Compound & System & Method & Remark & Ground-state spin multiplicity \\
\hline
gaseous W(CO)5(PMe3)⁻ & anion of: pentacarbonyl(trimethylphosphine)tungsten & ωB97M-V//ωB97X-D3(BJ) & more diffuse functions might bind the anion more & 2 \\
gaseous MnCp(CO)(N2)⁻ & anion of: carbonyl(cyclopentadienyl)(dinitrogen)manganese & ωB97M-V//ωB97X-D3(BJ) & spin-contaminated & 2 \\